a (111)-oriented orthorhombic SrGdO2F surface [Pnma, no. 62] was studied in r2SCAN, where its E_surf equals 0.97 J/m^2.
Within r2SCAN, Cd3SiO5 [P42/mcm] is found to have a bulk modulus B of 137 GPa.
The (103) surface of La3CAs [Pnma] was studied in r2SCAN, where its E_surf equals 0.74 J/m^2.
Within r²SCANh, K2HgSe [Fm-3m] is found to have a volume of 31.3 Å3/atom.
tetragonal Fe5Ga2Si [I4/mmm, no. 139] was studied in r2SCAN, where its site magnetic moment (max.) equals 2.62 Bohr magnetons, its volume magnetization μ_0M equals 0.00 T, its magnitude of the spin polarisation P at the Fermi energy equals 0.00 % and its ferromagnetic stabilization energy relative to the lowest competing magnetic order equals -37 meV per magnetic atom.
Within r²SCAN+rVV10, a (112)-oriented monoclinic Y3MgONSe3 surface [P21/m, no. 11] is found to have an E_surf of 0.85 J/m^2.
tetragonal Nd10SiO4(AsO4)9 [I-4, no. 82] was studied in r2SCAN, where its E_f equals -2.61 eV per atom.
Within r2SCAN, Ti3N2F2 [R-3m] (remark: the magnetic order is undecided) is found to have a site magnetic moment (max.) of 0.46 Bohr magnetons, a volume magnetization μ_0M of 0.19 T, a magnitude of the spin polarisation P at the Fermi energy of 52 % and a ferromagnetic stabilization energy relative to the lowest competing magnetic order of 0.0 meV per magnetic atom.
Within r2SCAN, the (021) surface of LuRhO3 [Pnma] is found to have an E_surf of 1.97 J/m^2.
Within r²SCAN+rVV10, tetragonal RbGaGe [P4/nmm, no. 129] is found to have an E_f of -0.20 eV per atom.
Within r²SCAN+rVV10, Sc2HfC2Bi2 [R-3m] is found to have a total magnetic moment per atom of 0.00 μB per atom.
a (0001)-oriented trigonal Ti2AuC surface [P-3m1, no. 164] was studied in r2SCAN (remark: on (0001), next to Au), where its H2O dissociation barrier starting from the gas-phase molecule at the r2SCAN level equals 1.48 eV, its dissociation barrier of adsorbed H2O (r2SCAN) equals 1.74 eV and its E_TS for H2O dissociation in r2SCAN equals 1.48 eV.
Within r2SCAN, a (11-2)-oriented monoclinic ThB4O8 surface [C2/m, no. 12] is found to have an E_surf of 0.80 J/m^2.
hexagonal Zr5Ge4 [P63/mcm, no. 193] was studied in LDA, where its modulus of rigidity (G) equals 90 GPa and its Young's modulus of elasticity equals 222 GPa.
Lithium substituting for beryllium in triclinic BePtBr6 [P-1, no. 2] was studied in derived from HSE06, and from the study of a defect (r²SCAN+rVV10, against HSE06's band edges, with one trapped carrier's self-interaction removed), where its depth of the dopant acceptor level from the nearest band edge equals 0.80 eV.
a (116)-oriented tetragonal TiNi2Si2 surface [I4/mmm, no. 139] was studied in r2SCAN, where its electron work function equals 4.49 eV.